Formula & Space group & System & Functional & Remark & Result \\
\hline
amorphous TiO2 with 4.1 OH per nm² & - & reaction O-H* + Hf(NMe2)4 → O-Hf(NMe2)3* + HNMe2 (Hf(NMe2)4 = tetrakis(dimethylamido)hafnium) at a full inhibitor layer of butanethiol (bound by BuSH + OH* → C4H9S* + H2O; 2.7 per nm²), less one molecule per cell,, 1.46 nm² cell & optB88-vdW//r2SCAN+rVV10 & not checked against measurements; from a constrained structure, not a true saddle; one patch of a glass that a learned potential made; the true top may be higher & ETS relative to the separated reactants -1.71 eV; ΔE‡ (from the adsorbed state) 0.31 eV; ETS(inhibited) − ETS(uninhibited), each at its best site 0.46 eV \\
the gas-phase dissociative ionization e⁻ + Ir(MeCp)(chd) → Ir(chd) + MeCp⁺ + 2 e⁻ & - & chd: 1,3-cyclohexadiene & PBE0-D3(BJ)//ωB97X-D3(BJ) & not checked against measurements; a ground state's spin is unsure & minimum energy thermochemically required for the reaction at 0 K 13.34 eV \\
gaseous 2,4-dimethyl-1,3-pentadiene (Hdmpd) & - & C atom (bonded to 3 C; the lower in binding energy of 2 such), isolated molecule & r2SCAN on r2SCAN+rVV10 geometries & - & Bader effective charge of carbon in the ground state 0.07 e; q_Bader(C) with the core hole (hole charge included) -1.18 e \\
Si-Br bond cleavage in Si(SiH3)3-Br (cluster model of halogen-etched Si) by aqueous OH⁻ & - & microsolvated by 3 additional H2O, c(etchant) = 1 mol/L, direct path without an adduct & LC-ωPBE-D3(BJ)/SMD//B3LYP-D4 & this method missed its lab check; no saddle was found, so a constrained structure stands in for it; in ωB97M-V/SMD it lies below a neighboring minimum, so is no barrier from that side & Gibbs energy at 25 °C of the activated complex (forming Si···O, breaking Si···Br, transfer of H) minus that of the isolated reactants 34.2 kJ mol⁻¹ \\
Ta at the fcc Cu Σ5 (210)[001] symmetric tilt GB & - & A = 0.86 nm² per solute & DFT-PBEsol & only its sign in r2SCAN was checked against measurements & Rice-Wang strengthening energy per solute atom (positive = strengthening, negative = embrittling), solute left at its as-cleaved site 1.70 eV \\
gaseous GaH2Et & - & name: ethyldihydridogallium & r2SCAN-D4//ωB97X-D3(BJ) & this method's mean absolute error is over its lab check's limit & first vertical ionization energy 9.49 eV \\
amorphous In-Ga-Zn oxide (In:Ga:Zn = 10:1:1) & - & O atom (bonded to 3 In and 1 Zn at 2.07 to 2.30 Å), defect-free, quenched sample 3 & DFT-r2SCAN & such values missed their lab check; a learned potential made the glass & ¹⁷O quadrupole coupling C_Q (eQV_zz/h) 4.00 MHz; EFG tensor asymmetry 0.55 \\
VSi2 & P6_222, no. 180 & Si-rich by 0.2 at.% & RPBE + transition-state theory with r2SCAN vibrations & the same calculation in r2SCAN missed its lab check on diffusion in compounds; leaves out a mechanism that could be faster; a lower path may exist & Ea(Si, ∥ c, 300 °C) for net transport, non-tracer 3.57 eV; log₁₀ of the c-axis Si diffusivity for net mass transport (not the tracer diffusivity) in cm²/s at 100 °C -47.6; log₁₀ of the c-axis Si diffusivity for net mass transport (not the tracer diffusivity) in cm²/s at 300 °C -30.7; log₁₀ of the c-axis Si diffusivity for net mass transport (not the tracer diffusivity) in cm²/s at 400 °C -26.1 \\
Si(100)-(2×1):H,OH with one of each on every dimer and all OH along the same edge of the row & - & Al atom (bonded to 3 C, and to O of the surface) of intact adsorbed AlMe3, adsorbed at a surface density of 0.85 × 10¹⁴ per cm² & r2SCAN ΔSCF on r2SCAN+rVV10 geometries & not checked against measurements; at best metastable, as a reacted form is lower & EB(Al 2p3/2) − EB(Al 2p3/2, Al bonded to 3 C in gaseous AlMe3) -2.55 eV; initial-state part of the Al 2p3/2 shift (relative to Al bonded to 3 C in gaseous AlMe3) -1.04 eV; final-state (screening) part of the Al 2p3/2 shift (relative to Al bonded to 3 C in gaseous AlMe3) -1.51 eV \\
amorphous Al2O3 with 7.2×10¹⁴ OH/cm² & - & Mo(CO)6 adsorbed on a full inhibitor layer of trichloro(propyl)silane (bound by Si(nPr)Cl3 + H* → SiC3H7Cl2* + HCl; 2.7 per nm²), less one molecule per cell,, surface cell area 1.11 nm² & transition-state theory on HSE06-D3(BJ)//r2SCAN+rVV10 & not checked against measurements; one patch of a glass that a learned potential made; the slab has a lower form; with estimated vibrations & activation energy of non-dissociative desorption at 250 °C (Arrhenius) 0.81 eV; log10 of the rate coefficient for molecular desorption in s⁻¹ at 150 °C 6.7; log10 of the rate coefficient for molecular desorption in s⁻¹ at 250 °C 8.6; log10 of the rate coefficient for molecular desorption in s⁻¹ at 350 °C 9.8 \\
gaseous YH(vinyl) & - & name: hydrido(vinyl)yttrium & ωB97M-V//ωB97X-D3(BJ) & not checked against measurements & EA_ad 0.72 eV \\
clean Mo(110) & - & HfCl4 adsorbed on a full inhibitor layer of butylphosphonic acid (bound by BuPO3H2 → PC4H10O3* + ½ H2; 5.9 per nm²), surface cell area 1.54 nm² & optB88-vdW//r2SCAN+rVV10 & not checked against measurements & energy of molecular adsorption, with negative values meaning bound -0.48 eV \\
CHCHCC* on Al-terminated Al3Ta(110) & - & - & optB88-vdW//rev-vdW-DF2 & the same calculation in rev-vdW-DF2 missed its lab check & formation energy w.r.t. CH4(g) + H2(g) 5.35 eV \\
gas-phase reaction Ca(C5Me5)2 → Ca(C5Me5) + C5Me5 & - & - & a collision-limit estimate on PBE0-D3(BJ) & not checked against measurements & log10 of an upper bound on the high-pressure rate constant in s⁻¹ at 200 °C -16.2; log10 of an upper bound on the high-pressure rate constant in s⁻¹ at 300 °C -9.7; log10 of an upper bound on the high-pressure rate constant in s⁻¹ at 400 °C -5.1 \\
amorphous In2O3 & - & O atom (bonded to 4 In at 2.12 to 2.24 Å), defect-free, quenched sample 3 & HSE06 on r2SCAN geometries & such values missed their lab check; a learned potential made the glass & ¹⁷O quadrupole coupling C_Q (eQV_zz/h) 2.67 MHz \\
SiO2 & P3121 & α-quartz structure, in tension along [2-1-10], other stresses relaxed & DFT-r2SCAN & - & lowest phonon frequency at 22.5% tensile strain (small-supercell wavevectors, translational modes excluded, negative if imaginary) 1.18 THz; lowest phonon frequency at 30% tensile strain (small-supercell wavevectors, translational modes excluded, negative if imaginary) -1.56 THz; lowest phonon frequency at 32.5% tensile strain (small-supercell wavevectors, translational modes excluded, negative if imaginary) -1.76 THz \\
the aqueous cleavage of the Si-N bond of SiH(OH)2-NHSiH3 (a cluster model of silicon nitride) by OH⁻ & - & 3 further explicit waters, etchant at 1 mol/L, associative path & DLPNO-CCSD(T)/CBS//B3LYP-D4 plus ωB97M-V/SMD solvation & this method missed its lab check & free energy of the pre-reaction complex with respect to the isolated reactants at 25 °C -4.1 kJ mol⁻¹; ΔG(separated reactants → TS1) for Si-O formation with 2 H transfers at 25 °C 48.7 kJ mol⁻¹; ΔG(INT1, adduct) at 25 °C relative to separated reactants 15.6 kJ mol⁻¹; relative Gibbs energy of TS2 (hydrogen transfer, 25 °C, separated reactants as zero) 47.6 kJ mol⁻¹; Gibbs energy ΔG of the 2nd intermediate (addition complex) relative to the infinitely separated reactants at 25 °C 39.2 kJ mol⁻¹; G(product complex) − G(separated reactants) at 25 °C -36.4 kJ mol⁻¹ \\
zinc-blende SiGe & F-43m, no. 216 & Mn replacing Si, ordered alloy, total magnetic moment 4 μB for q = -1 and 5 μB for q = -2 & HISS & such barriers missed their lab check, and real ones can be far lower & classical electron trapping barrier from configuration-coordinate potential energy curves, defect charge -1 before capture 0.33 eV; nonradiative electron capture barrier in the Marcus approximation, charge state -1 before capture 0.37 eV; non-radiative hole-capture barrier by Marcus theory, starting from charge state -2 0.93 eV \\
dissociative electron ionisation of an isolated SnCl molecule (products: Sn, Cl⁺, 2 e⁻) & - & - & B2GP-PLYP-D3(BJ)//ωB97X-D3(BJ) & not checked against measurements; an atom's spin-orbit lowering may be too small & minimum energy thermochemically required for the reaction at 0 K 16.74 eV \\
gas-phase reaction Ni(MeCp)2 + H2O → Ni(MeCp)(OH) + MeCpH & - & - & r2SCAN-D4//PBE0-D3(BJ) & not checked against measurements; the saddle lies below the separated products; the barrier from the reactants' complex may be much higher & one-step activation enthalpy at 298 K relative to the separated reactants 85.7 kJ mol⁻¹ \\
amorphous MoO3 with 4.1 OH/nm² (model of the native oxide on Mo) & - & full inhibitor layer of butanethiol (bound by BuSH + OH* → C4H9S* + H2O), A = 1.46 nm², θ = 4.1 molecules nm⁻² & HSE06-D3(BJ)//r2SCAN+rVV10 & r2SCAN+rVV10 missed its lab check on layers' densities and losses; one patch of a glass that a learned potential made; the full layer is unfavourable at 200 °C and 100 Pa; this layer may not form & reaction energy per molecule, averaged over the layer -0.29 eV; reaction energy for reinstating the most weakly bound molecule in the layer 0.03 eV \\
the reaction Ti(CH2)(CH3)Cp2* → Ti(CH3)Cp2* + CH2* on Si-terminated C54-TiSi2(111) & - & - & r2SCAN+rVV10//rev-vdW-DF2 & the same calculation in rev-vdW-DF2 missed its lab check & activation energy from the adsorbed reactant 0.82 eV \\
gas-phase reaction CoO(OH)⁻ → Co(OH) + O⁻ & - & - & ωB97M-V//ωB97X-D3(BJ) & not checked against measurements; unsure, as CCSD(T) disagrees; spin-contaminated & energy of dissociation at 0 K 5.12 eV \\
the reaction Ta(CH3O)5(g) + 2 SiH2Cl2(g) → TaSi2(s) + 5 CO(g) + 15/2 H2(g) + 4 HCl(g) & - & - & ωB97M-V with measured sublimation enthalpies and rev-vdW-DF2's formation energy of the solid & this method missed its lab check & heat of reaction at 298 K (ΔH) 10.24 eV \\